{"formula": "Sn2LiNaBr6", "sg": "R3", "case": "same cell size and shape as NaLiSn2Cl6", "xc": "DFT (PBEsol)", "average distance from each atom to its closest neighbor [Å]": 2.656, "mean bond length between the Br site and its 4 nearest neighbours [Å]": 2.790}